MnAu₃Zn₄ (I4/mmm) by DFT-r2SCAN => N_3d(E_F) of Mn in states/(eV·Mn atom) 0.31, N_5d(E_F) of Au in states/(eV·Au atom) 0.045, N_3d(E_F) of Zn in states/(eV·Zn atom) 0.004
CsAcSnS₄ (P2₁/m) by r2SCAN+rVV10 => electric field gradient V_zz at Sn -5.77 ×10²¹ V/m², quadrupole asymmetry parameter for tin 0.09
Ga₂TeSe₂ (Cc) by r2SCAN+rVV10 => tellurium 5p band centre (filled states only, valence band top at zero) -2.50 eV, electron occupation of the 4p subshell per selenium atom 4.4, selenium 4p band centre (filled states only, valence band top at zero) -2.64 eV
Y₄Pt₂Zn₅ (P2/m) by DFT-r2SCAN => cell volume per atom 21.2 Å3/atom
Sc₄Ir₂PdGa (R3̄m) by DFT-r2SCAN => ratio of absorption cross-section to particle volume for a small sphere suspended in water at wavelengths of 400 to 700 nm 20 μm²/μm³, ratio of absorption cross-section to particle volume for a small sphere suspended in water at wavelengths of 700 to 1350 nm 7.6 μm²/μm³
K3Tl3CrBr8 (C2/m) by DFT-HSE06 => calculated direct band gap 2.93 eV, calculated SOC-corrected band gap 2.85 eV
K₄IO₆ (R3̄c) by DFT-r2SCAN => average atomic basin volume of potassium from Bader analysis 20.2 Å³, average atomic basin volume of iodine from Bader analysis 8.3 Å³, average atomic basin volume of oxygen from Bader analysis 17.1 Å³
Au₆InSb (I4/mmm) by DFT-r2SCAN => shear modulus 20.7 GPa, Young's modulus 58.5 GPa, Poisson ratio (ν) 0.41, density ρ 15.2 g/cm3, incompressibility K 107 GPa, A_U 2.0